DFT results

Cu3Li (Pm-3m, No. 221), strained +3.6% in shear between [110] and [001] by LAK (remark: doubtful) -> near-Fermi-level density of states (DOS, window half-width ≈ 0.2 eV) 0.343 states/eV per atom, average Fermi velocity 7.724 10⁵ m/s
CrInO2 (R-3m, No. 166), (11-20) plane strained biaxially by +1% by HLE17 -> near-Fermi-level density of states (DOS, window half-width ≈ 0.2 eV) 0.079 states/eV per atom, maximum atom-resolved spin moment 3.068 μB
AlZn2AgLa (Imm2, No. 44) by HISS -> near-Fermi-level density of states (DOS, window half-width ≈ 0.2 eV) 0.507 states/eV per atom
Pd4Ti (I4/m, No. 87) by r²SCAN -> near-Fermi-level density of states (DOS, window half-width ≈ 0.2 eV) 0.943 states/eV per atom, ħω_p (directional average) 2.728 eV, ħω_p,ab 2.698 eV, c-axis unscreened plasma energy 2.788 eV, mean ρ0 × λ over crystal directions 14.90 10⁻¹⁶ Ω m², in-plane ρ0 × λ (⊥ c) 16.15 10⁻¹⁶ Ω m²
CuAu3 (Pm-3m, No. 221) by WC (remark: doubtful) -> near-Fermi-level density of states (DOS, window half-width ≈ 0.2 eV) 0.323 states/eV per atom
Ga2SrSi2 (P-3m1, No. 164) by r²SCAN+rVV10 -> near-Fermi-level density of states (DOS, window half-width ≈ 0.2 eV) 0.149 states/eV per atom
Ga2AgRh3 (P2/m, No. 10) by GGA-PBEsol (remark: doubtful: it relaxed to a cell whose proportions differ from the given one's by over 8%) -> near-Fermi-level density of states (DOS, window half-width ≈ 0.2 eV) 0.540 states/eV per atom, Voigt–Reuss–Hill shear modulus 56.14 GPa, E_VRH 154.2 GPa, ν_VRH 0.374, longitudinal sound velocity vl (polycrystalline) 5.026 km/s, speed of sound (shear waves, polycrystal) 2.258 km/s
TaHfN2 (I41/amd, No. 141) by GGA-PBEsol -> near-Fermi-level density of states (DOS, window half-width ≈ 0.2 eV) 0.372 states/eV per atom
Mo3V3Ge2Si (P-62m, No. 189), fixed Ti3Mo3Ge2Si cell by HSE -> near-Fermi-level density of states (DOS, window half-width ≈ 0.2 eV) 0.285 states/eV per atom
Nb2CSb MAX phase (P63/mmc) by HSE -> near-Fermi-level density of states (DOS, window half-width ≈ 0.2 eV) 0.406 states/eV per atom
VTi3Zr2O2 (Imm2, No. 44), uniaxial [010] strain of -3.6%, laterally clamped by r²SCAN -> near-Fermi-level density of states (DOS, window half-width ≈ 0.2 eV) 0.568 states/eV per atom, strain-induced change in total energy 17.56 meV atom⁻¹, σ (uniaxial, tension positive) -11.12 GPa
InNbTa2 (P4/mmm, No. 123) by OFR2 -> near-Fermi-level density of states (DOS, window half-width ≈ 0.2 eV) 0.554 states/eV per atom
Al3GaN3As (Pm, No. 6), -0.8% [100] uniaxial strain by GGA-PBEsol -> near-Fermi-level density of states (DOS, window half-width ≈ 0.2 eV) 0.073 states/eV per atom, strain-induced change in total energy 0.604 meV atom⁻¹, σ (uniaxial, tension positive) -1.800 GPa
TiCrRu5Ir (Amm2), at 8 GPa by r²SCAN+SOC -> near-Fermi-level density of states (DOS, window half-width ≈ 0.2 eV) 0.952 states/eV per atom
Cr7Ge (Pm-3, No. 200), (001) plane strained biaxially by +1% by LDA -> near-Fermi-level density of states (DOS, window half-width ≈ 0.2 eV) 0.960 states/eV per atom
NbHf2Se2Te4 (P3m1, No. 156) by r²SCAN+D3(BJ) -> near-Fermi-level density of states (DOS, window half-width ≈ 0.2 eV) 0.372 states/eV per atom
InMoHf2 (P4/mmm, No. 123), pressurized to 2 GPa by WC -> near-Fermi-level density of states (DOS, window half-width ≈ 0.2 eV) 0.557 states/eV per atom, average Fermi velocity 4.331 10⁵ m/s
ordered Sn0.125Si0.375Ge0.5 (P3m1, No. 156) by r²SCAN -> near-Fermi-level density of states (DOS, window half-width ≈ 0.2 eV) 0.071 states/eV per atom
In2Al3As5 (R-3m) by GGA-PBEsol -> near-Fermi-level density of states (DOS, window half-width ≈ 0.2 eV) 0.474 states/eV per atom
NiTi2 (I4/mmm, No. 139), (001) plane strained biaxially by +2.4% by HISS -> near-Fermi-level density of states (DOS, window half-width ≈ 0.2 eV) 0.493 states/eV per atom, average Fermi velocity 5.254 10⁵ m/s, strain-induced change in total energy 9.183 meV atom⁻¹, average in-plane stress (tensile positive) 4.675 GPa
Au2NiSc3 (P4/mmm, No. 123), fixed Sc3NiZn2 cell by GGA-PBEsol -> near-Fermi-level density of states (DOS, window half-width ≈ 0.2 eV) 0.774 states/eV per atom, ħω_p (directional average) 5.628 eV, ħω_p,ab 5.960 eV, c-axis unscreened plasma energy 4.897 eV, mean ρ0 × λ over crystal directions 8.577 10⁻¹⁶ Ω m², in-plane ρ0 × λ (⊥ c) 8.069 10⁻¹⁶ Ω m²
CuPd2Pt (P4/mmm, No. 123) by WC -> near-Fermi-level density of states (DOS, window half-width ≈ 0.2 eV) 0.951 states/eV per atom, average Fermi velocity 3.914 10⁵ m/s
Pd2Nb3 (I4/mmm, No. 139), (001) plane strained biaxially by +1.5% by HSE -> near-Fermi-level density of states (DOS, window half-width ≈ 0.2 eV) 0.671 states/eV per atom, strain-induced change in total energy 7.729 meV atom⁻¹, average in-plane stress (tensile positive) 4.986 GPa
In2LaNC2 (P-3m1, No. 164) by r²SCAN -> near-Fermi-level density of states (DOS, window half-width ≈ 0.2 eV) 0.824 states/eV per atom, Voigt–Reuss–Hill shear modulus 31.49 GPa, E_VRH 87.32 GPa, elastic stiffness c11 200.9 GPa, elastic stiffness c12 97.91 GPa, elastic stiffness c13 88.80 GPa
ordered TiRh2Si0.5Ge0.5 (Cmmm, No. 65), (001) plane strained biaxially by +0.75% by optB88-vdW -> near-Fermi-level density of states (DOS, window half-width ≈ 0.2 eV) 0.440 states/eV per atom
Ni3In (Pm-3m) by GGA-PBEsol -> near-Fermi-level density of states (DOS, window half-width ≈ 0.2 eV) 1.027 states/eV per atom, average Fermi velocity 2.312 10⁵ m/s, spin polarisation in the vicinity of the Fermi level -46.44 %, maximum atom-resolved spin moment 0.243 μB
IrB3 (P-6m2, No. 187) by LDA -> near-Fermi-level density of states (DOS, window half-width ≈ 0.2 eV) 0.388 states/eV per atom, average Fermi velocity 5.909 10⁵ m/s
TaTiSi3C5 (P3m1, No. 156) by v2-sregTM -> near-Fermi-level density of states (DOS, window half-width ≈ 0.2 eV) 0.399 states/eV per atom
RuSbAs (Pmn21), on the lattice of NiSbAs by MS1 -> near-Fermi-level density of states (DOS, window half-width ≈ 0.2 eV) 0.676 states/eV per atom
Al2CuTi (P4/mmm, No. 123) by LDA+SOC -> near-Fermi-level density of states (DOS, window half-width ≈ 0.2 eV) 0.467 states/eV per atom
In2CdSr3 (P4/mmm, No. 123) by LDA -> near-Fermi-level density of states (DOS, window half-width ≈ 0.2 eV) 0.644 states/eV per atom
Mg2SnTe3 (P-3m1) by rev-vdW-DF2 -> near-Fermi-level density of states (DOS, window half-width ≈ 0.2 eV) 0.075 states/eV per atom